Simulation summary

Q: What does r2SCAN+rVV10 give for PbTa2N2Cl6 (#12)?
A: The magnetization M is 0.00 μB per atom.

Task: estimate the HSE06 hybrid DFT result for sodium yttrium oxide (#194).
Answer: magnetization M 0.00 μB per atom

Task: estimate the r2SCAN meta-GGA result for neodymium dioxymonocarbonate (#63) (remark: 4f moments left out).
Answer: magnetization M 0.00 μB per atom

Task: estimate the r2SCAN meta-GGA result for Th3HfO8 (#14).
Answer: magnetization M 0.00 μB per atom

Q: What does r2SCAN meta-GGA give for Ni3Ga4Sb (R3m)?
A: The magnetization M is 0.00 μB per atom.

Task: estimate the r2SCAN meta-GGA result for Gd15TiSi8O40 (#1) (remark: the magnetic order is undecided).
Answer: magnetization M 0.56 μB per atom

Q: What does r2SCAN meta-GGA give for VW (#65)?
A: The magnetization M is 0.00 μB per atom.

Task: estimate the r2SCAN+rVV10 result for MgZnBeTe3 (#144).
Answer: magnetization M 0.00 μB per atom

Q: What does r2SCAN meta-GGA give for CaHfZr2C2N2 (R3m)?
A: The magnetization M is 0.00 μB per atom.

Q: What does r2SCAN meta-GGA give for Ta22TlGa5SnC16 (#160)?
A: The magnetization M is 0.00 μB per atom.

Q: What does r2SCAN meta-GGA give for MnFeNi4Rh2 (#123)?
A: The magnetization M is 1.37 μB per atom.

Q: What does HSE06 hybrid DFT give for LiLa7Ni8O16(O2)8 (#1) (remark: the magnetic order is undecided)?
A: The magnetization M is 0.00 μB per atom.

Task: estimate the r2SCAN+rVV10 result for Mg2TiO2N (#139).
Answer: magnetization M 0.00 μB per atom

Q: What does r2SCAN meta-GGA give for PbY2O2 (#139)?
A: The magnetization M is 0.00 μB per atom.

Q: What does r2SCAN meta-GGA give for PaNiAs (P-6m2)?
A: The magnetization M is 0.00 μB per atom.

Q: What does r2SCAN+rVV10 give for CaHgSn2As2 (#164)?
A: The magnetization M is 0.00 μB per atom.

Task: estimate the r2SCAN meta-GGA result for GdNiSn2 (#62) (remark: the magnetic order is undecided).
Answer: magnetization M 0.60 μB per atom

Task: estimate the r2SCAN meta-GGA result for PdSbO4 (#14).
Answer: magnetization M 0.00 μB per atom

Task: estimate the r2SCAN+rVV10 result for PbVO3(OH) (P-1).
Answer: magnetization M 0.00 μB per atom

Q: What does HSE06 hybrid DFT give for Mg3In2Cl8 (P63mc)?
A: The magnetization M is 0.00 μB per atom.

Task: estimate the r2SCAN+rVV10 result for TaNb3Pt4In3Ga (#111).
Answer: magnetization M 0.00 μB per atom

Q: What does r2SCAN+rVV10 give for Ti5Al3N3 (#156)?
A: The magnetization M is 0.00 μB per atom.

Task: estimate the r2SCAN meta-GGA result for IrPtGe2 (#31).
Answer: magnetization M 0.00 μB per atom

Task: estimate the r2SCAN+rVV10 result for BaBi2Ru8O24 (#8).
Answer: magnetization M 0.00 μB per atom

Q: What does r2SCAN meta-GGA give for W28Mo3N48 (#157) (remark: the magnetic order is undecided)?
A: The magnetization M is 0.02 μB per atom.

Task: estimate the r2SCAN meta-GGA result for HfMo2N4 (#58).
Answer: magnetization M 0.00 μB per atom

Task: estimate the r2SCAN+rVV10 result for antiperovskite Ni3ZnC.
Answer: magnetization M 0.00 μB per atom

Q: What does r2SCAN meta-GGA give for CuMgZnAlSe4 (#82)?
A: The magnetization M is 0.00 μB per atom.

Task: estimate the r2SCAN meta-GGA result for CdZn2Sn3O9 (#158).
Answer: magnetization M 0.00 μB per atom

Task: estimate the DFT-LDA result for Ta6Ga2Ge9As (C2).
Answer: magnetization M 0.00 μB per atom

Task: estimate the r2SCAN meta-GGA result for Ni12Zn9Sn2Ge (#25).
Answer: magnetization M 0.00 μB per atom

Task: estimate the r2SCAN meta-GGA result for LuThSi2 (C2/c).
Answer: magnetization M 0.00 μB per atom